Simulation summary

Task: estimate the a collision-limit estimate on r2SCAN-D4//PBE0-D3(BJ) result for the gas-phase reaction SbH2(nPr) → SbH2 + nPr (remark: not checked against measurements).
Answer: maximum possible log10 k∞ at 200 °C, k∞ in s⁻¹ -3.5, maximum possible log10 k∞ at 300 °C, k∞ in s⁻¹ 0.4 and maximum possible log10 k∞ at 400 °C, k∞ in s⁻¹ 3.1

Q: What does r2SCAN-D4//ωB97X-D3(BJ) give for the gas-phase dissociation GeFI3 → GeFI2 + I (remark: not checked against measurements)?
A: The bond strength (BDE, 0 K) is 2.32 eV.

Q: What does B3LYP-D4/C-PCM with no outer waters give for aqueous [Sn(NH3)(OH)4(H2O)] (distorted octahedral, singlet)?
A: The Sn–N distance to coordinated ammonia is 2.241 Å, the shortest Sn–OH bond length is 2.038 Å, the longest Sn–OH bond length is 2.045 Å and the Sn–O(H2O) bond length is 2.342 Å.

Task: estimate the rev-vdW-DF2//r2SCAN+rVV10 result for the reaction InCl3(NH3)2* + 3 H* (on O) → In vacancy holding 3 H + InCl3(NH3)2(g) at a top In atom (originally bonded to 5 O) on (111)-oriented bixbyite In₂O₃ with a clean surface (surface unit cell of 1.78 nm²) (remark: not checked against measurements).
Answer: energy change on desorption of the etch product 2.77 eV

Q: What does harmonic transition-state theory on RPBE//rev-vdW-DF2 give for the reaction SiHOCH(CH2N(CH3)2)(CH3)* → SiOCH(CH2N(CH3)2)(CH3)* + H* on Ni(111)?
A: The log10 k_fwd (s⁻¹) at 200 °C is 13.0, the log10 k_fwd (s⁻¹) at 300 °C is 13.0, the log10 k_fwd (s⁻¹) at 400 °C is 13.1 and the base-10 logarithm of the per-site reverse rate constant in s⁻¹ at 300 °C and unit coverages is 9.9.

Q: What does CCSD(T)//ωB97X-D3(BJ) give for O-atom loss on electron ionization of gaseous VOCl₂ (products: VCl₂⁺ + O + 2 e⁻) (remark: not checked against measurements; some of this molecule's thresholds have a large triples correction)?
A: The thermochemical threshold at 0 K is 15.16 eV.

Q: What does PBE0-D3(BJ) give for gaseous ZrCp2(OMe)2?
A: The minimum Zr-C distance from the central atom to a ligand is 2.542 Å, the r_max(Zr–C), central atom to ligand is 2.568 Å, the central-atom-to-ligand Zr-O distance is 1.948 Å, the q_IAO of the central Zr is 1.45 e and the Q_Bader of the central Zr is 2.37 e.

Q: What does r2SCAN+rVV10 give for a gain peak (mostly the Si-H stretch of SiH3 bonded to Si) in the infrared difference spectrum (after less before, reacting groups only, field normal to the surface, 20 cm-1 line width) of the step Si2H6(g) → Si2H5* + H* (at two bonded surface atoms (bare Ge and bare Ge)) on Si(110) with adsorbed H covering the rest of the surface (1.3 nm² supercell) (remark: the product may have lower forms)?
A: The band position (harmonic approximation) is 2194 cm⁻¹.